Simulation summary

We ran PET-OMat-S (machine-learned potential) on potassium manganese cobalt fluoride (K2MnCoF6) [P4/mmm] (uniaxial [100] strain of +2.4%, laterally clamped) (remark: not the ground state) and found that its energy difference ΔE with respect to the unstrained lattice is 2.790 meV atom⁻¹ and its σ_uniaxial (tensile > 0) is 2.411 GPa.
We ran SevenNet-0 (machine-learned potential) on Ta9Co2S6 [P-62m] (+1.5% biaxial strain in the (0001) plane, other dimensions held) and found that its energy difference ΔE with respect to the unstrained lattice is 4.991 meV atom⁻¹ and its direction-averaged in-plane stress σ_ip (positive for tension) is 2.805 GPa.
When lanthanum lutetium oxide (LaLuO3) [P3m1] (uniaxial strain ε = -0.8% along [0001]) is calculated with AM05, the energy difference ΔE with respect to the unstrained lattice is 0.328 meV atom⁻¹ and the σ_uniaxial (tensile > 0) is -0.876 GPa.
When an atomically thin sheet of WSSe (both in-plane lattice constants changed by +3.2%) is calculated with Stillinger-Weber (force field), the energy difference ΔE with respect to the unstrained lattice is 26.94 meV atom⁻¹ and the mean in-plane 2D stress (positive = tensile) is 4.228 N/m.
When GeS [R3m] ((0001) plane strained biaxially by -4.5%) is calculated with MACE-MPA-0 (machine-learned potential) (remark: doubtful: it relaxed to a cell whose proportions differ from the given one's by over 8%), the energy difference ΔE with respect to the unstrained lattice is 13.90 meV atom⁻¹ and the direction-averaged in-plane stress σ_ip (positive for tension) is -1.789 GPa.
When rubidium copper manganese sulfide (RbCuMnS2) [I-4m2] ((001) plane strained biaxially by -3%) is calculated with CHGNet 0.3.0 (machine-learned potential), the energy difference ΔE with respect to the unstrained lattice is 3.222 meV atom⁻¹ and the direction-averaged in-plane stress σ_ip (positive for tension) is -0.762 GPa.
We ran PET-OMat-S (machine-learned potential) on Te [Pm-3m] (under +1.12% shear between [100] and [001]) and found that its energy difference ΔE with respect to the unstrained lattice is 0.100 meV atom⁻¹ and its shearing stress is 0.102 GPa.
We ran MEAM (force field) on aluminum nitride (AlN) (ε_biax = +3.6% in the (0001) plane, all other strains zero) and found that its energy difference ΔE with respect to the unstrained lattice is 40.21 meV atom⁻¹ and its direction-averaged in-plane stress σ_ip (positive for tension) is 15.58 GPa.
We ran PET-OMat-S (machine-learned potential) on Ce3TaO6Cl3 [P63/m] (+2.4% biaxial strain in the (0001) plane) and found that its energy difference ΔE with respect to the unstrained lattice is 7.050 meV atom⁻¹ and its direction-averaged in-plane stress σ_ip (positive for tension) is 2.426 GPa.
When Sn5Ge5Si2 [Cm] (+3.6% shear strain between [100] and [010]) is calculated with PET-OMat-S (machine-learned potential), the energy difference ΔE with respect to the unstrained lattice is 4.241 meV atom⁻¹ and the shearing stress is 1.343 GPa.
We ran DFT (PBEsol) on wurtzite SiGe [P63mc] (+2% biaxial strain in the (0001) plane) and found that its energy difference ΔE with respect to the unstrained lattice is 10.04 meV atom⁻¹ and its direction-averaged in-plane stress σ_ip (positive for tension) is 3.747 GPa.
We ran DFT (PBEsol) on tungsten molybdenum oxide (WMoO6) [P2_1] ((001) plane strained biaxially by +1%) and found that its energy difference ΔE with respect to the unstrained lattice is 0.669 meV atom⁻¹ and its direction-averaged in-plane stress σ_ip (positive for tension) is 1.348 GPa.
We ran PET-MAD-S 1.6+D3(BJ) (machine-learned potential) on calcium germanide (Ca2Ge) [Pnma] ((001) plane strained biaxially by -1.5%) and found that its energy difference ΔE with respect to the unstrained lattice is 2.701 meV atom⁻¹ and its direction-averaged in-plane stress σ_ip (positive for tension) is -1.085 GPa.
When gallium aluminum phosphide (Ga3AlP4) [R3m] (ε_biax = +2.4% in the (0001) plane, all other strains zero) is calculated with SevenNet-0 (machine-learned potential), the energy difference ΔE with respect to the unstrained lattice is 12.51 meV atom⁻¹ and the direction-averaged in-plane stress σ_ip (positive for tension) is 3.843 GPa.
We ran DFT (PBE) on magnesium zinc oxide (MgZn2O3) [Imm2] (uniaxial strain ε = +1% along [010]) and found that its energy difference ΔE with respect to the unstrained lattice is 0.398 meV atom⁻¹ and its σ_uniaxial (tensile > 0) is 1.126 GPa.
When Sn2GeSe6 [C2/m] ((001) plane strained biaxially by +2.4%) is calculated with PBE+D3(BJ), the energy difference ΔE with respect to the unstrained lattice is 5.818 meV atom⁻¹ and the direction-averaged in-plane stress σ_ip (positive for tension) is 1.506 GPa.